DFT results

ruthenium (0001) bearing a complete H adlayer in the fcc positions, surface Ru atom (bonded to 2 H and 9 Ru, and to 2 C of the adsorbate; 0.2 Å above the adsorbate-free surface's top heavy atom) beside intact adsorbed C2H2, adsorbate coverage of 0.99 per nm²; PBEsol ΔSCF on r2SCAN+rVV10 geometries (remark: at best metastable, as a reacted form is lower; a bond of the surface opens); Ru 3d5/2 binding energy (referenced to the Fermi level, calibrated to one measured line) 279.96 eV; binding energy offset of the ruthenium 3d5/2 photoemission peak from the substrate's own peak -0.03 eV